First-principles data

Compound; System; Functional; Remark; Result
wz-AlN:Mg,Ti with 16.7% Mg and 16.7% Ti as percentages of all cation sites; (0001) film at 0% biaxial strain, one quasi-random Al32Mg8Ti8N48 cell, uniform polarization reversal through the layered hexagonal structure; HSE06 on r2SCAN+rVV10 geometries; not checked against measurements; activation barrier for ferroelectric switching 253.6 meV per formula unit
wurtzite AlN doped with Hf (6.25% of cation sites), charge-compensated by cation vacancies (2.08% of cation sites); (0001) film at -1% biaxial strain, one quasi-random Al44Hf3N48 cell, uniform polarization reversal through the layered hexagonal structure; r2SCAN; not checked against measurements; "activation barrier for ferroelectric switching 427.7 meV per formula unit; energy difference between the reversed and initial states at fixed dopant positions 2.9 meV per formula unit; spontaneous polarization P_s (half the switched charge along c) 133.0 μC/cm2"
Sr-doped polar orthorhombic Hf0.5Zr0.5O2 (Pca2₁) with Sr on 3.12% of cation sites and charge-compensating vacancies on 1.56% of O sites; (111) film at -3% biaxial strain, one quasi-random Zr16Hf15SrO63 cell, uniform polarization reversal with oxygen crossing the cation planes, through Pbcm; r2SCAN; not checked against measurements; "activation barrier for ferroelectric switching 129.9 meV per formula unit; energy difference between the reversed and initial states at fixed dopant positions -1.3 meV per formula unit; spontaneous polarization P_s (half the switched charge along c) 64.2 μC/cm2"
polar Pca2₁ Hf0.5Zr0.5O2 with cation-site fractions of 6.25% Sr and 12.5% Nb; stress-free, one quasi-random Hf13Zr13Nb4Sr2O64 cell, lowest unconstrained path found for polarization reversal in 32 formula units; r2SCAN+rVV10; "not checked against measurements; its saddle is one of uniform reversal"; activation barrier for ferroelectric switching 26.6 meV per formula unit
wurtzite Al0.75Sc0.25N doped with Si (6.25% of cation sites), charge-compensated by cation vacancies (2.08% of cation sites); (0001) film at +1% biaxial strain, one quasi-random Al32Sc12Si3N48 cell, uniform polarization reversal through the layered hexagonal structure; HSE06 on r2SCAN+rVV10 geometries; not checked against measurements; activation barrier for ferroelectric switching 226.0 meV per formula unit
polar orthorhombic (Pca21) HfO2 with Y on 3.12% of the cation sites and P on 3.12% of the cation sites; stress-free, one quasi-random Hf30YPO64 cell, lowest unconstrained path found for polarization reversal in 32 formula units; LDA; "not checked against measurements; its saddle is one of uniform reversal"; activation barrier for ferroelectric switching 13.4 meV per formula unit
wz-AlN:Sr,Ge with 12.5% Sr and 12.5% Ge as percentages of all cation sites; stress-free, one quasi-random Al36Sr6Ge6N48 cell, lowest unconstrained path found for polarization reversal in 48 formula units; r2SCAN; not checked against measurements; activation barrier for ferroelectric switching 63.4 meV per formula unit
polar orthorhombic (Pca21) ZrO2 with Sc on 9.38% of the cation sites and V on 9.38% of the cation sites; stress-free, one quasi-random Zr26Sc3V3O64 cell, uniform polarization reversal with oxygen crossing the cation planes, through Pbcm; r2SCAN; not checked against measurements; "activation barrier for ferroelectric switching 122.2 meV per formula unit; energy difference between the reversed and initial states at fixed dopant positions -0.9 meV per formula unit; spontaneous polarization P_s (half the switched charge along c) 79.1 μC/cm2"